DFT results

crystal, system, theory, result
gaseous Mn(SiH3)(CO)5⁻, "doublet, anion of: pentacarbonyl(silyl)manganese", ωB97X-D3(BJ), Hirshfeld charge q(Mn) -0.15 e; Hirshfeld (stockholder) charge q on the silyl ligand -0.21 e; minimum Hirshfeld fragment charge of one carbonyl ligand -0.17 e; most positive Hirshfeld charge on a single CO ligand -0.10 e; Hirshfeld atomic spin population of manganese 0.37; Hirshfeld spin population (Nα − Nβ) of the SiH₃ moiety 0.02
gaseous Mn(OH)(acac)⁺, "quintet, cation of: (acetylacetonato)(hydroxo)manganese", ωB97X-D3(BJ), Hirshfeld charge q(Mn) 0.79 e; hydroxo ligand Hirshfeld charge q(OH) -0.08 e; Hirshfeld fragment charge q(acac) 0.30 e; Hirshfeld atomic spin population of manganese 3.77; sum of Hirshfeld spin populations on O and H of the hydroxo ligand 0.11; Hirshfeld spin density on the acetylacetonate ligand 0.12